Within r2SCAN meta-GGA, Sc6Ru5Pt [Immm] is found to have a density of states at the Fermi level of 0.52 per eV per atom. Sr$_{3}$Sn$_{2}$Ge$_{2}$ [Immm, no. 71] was studied in r2SCAN meta-GGA, where its density of states at the Fermi level equals 0.42 per eV per atom. BaLa$_{2}$CuS$_{5}$ [I4/mcm, no. 140] was studied in r2SCAN meta-GGA, where its density of states at the Fermi level equals 0.57 per eV per atom. Y$_{2}$PdPt$_{9}$ [P4/mmm, no. 123] was studied in r2SCAN meta-GGA, where its density of states at the Fermi level equals 0.99 per eV per atom. InSnP14 [Pnma] was studied in r2SCAN meta-GGA, where its density of states at the Fermi level equals 0.34 per eV per atom. Within r2SCAN meta-GGA, CaAg$_{6}$Al$_{4}$ [P$\bar{6}$m2, no. 187] is found to have a density of states at the Fermi level of 0.35 per eV per atom. Within r2SCAN meta-GGA, Ta$_{4}$Nb$_{3}$Ni$_{6}$ [R$\bar{3}$m, no. 166] is found to have a density of states at the Fermi level of 1.03 per eV per atom. HfZrCu$_{2}$Si$_{4}$ [P4mm, no. 99] was studied in r2SCAN meta-GGA, where its density of states at the Fermi level equals 0.35 per eV per atom. Ni$_{6}$InSi [P4/mmm, no. 123] was studied in r2SCAN meta-GGA, where its density of states at the Fermi level equals 0.49 per eV per atom. Within r2SCAN meta-GGA, Au6SnSb [I4/mmm] is found to have a density of states at the Fermi level of 0.19 per eV per atom. TiFeRuGa [I$\bar{4}$m2, no. 119] was studied in r2SCAN meta-GGA, where its density of states at the Fermi level equals 0.27 per eV per atom. ScZrZn [I4mm] was studied in r2SCAN meta-GGA, where its density of states at the Fermi level equals 1.13 per eV per atom. Within r2SCAN meta-GGA, Sr$_{2}$Mg$_{3}$In$_{4}$Al [P$\bar{4}$m2, no. 115] is found to have a density of states at the Fermi level of 0.35 per eV per atom. FePd$_{2}$Se$_{2}$ [Ibam, no. 72] was studied in r2SCAN meta-GGA, where its density of states at the Fermi level equals 0.47 per eV per atom. Within r2SCAN+rVV10, Sc$_{3}$ZrSb$_{4}$ [Cmmm, no. 65] is found to have a density of states at the Fermi level of 0.30 per eV per atom. Within r2SCAN meta-GGA, Co$_{7}$Ni$_{2}$Ir [C2/m, no. 12] is found to have a density of states at the Fermi level of 0.98 per eV per atom.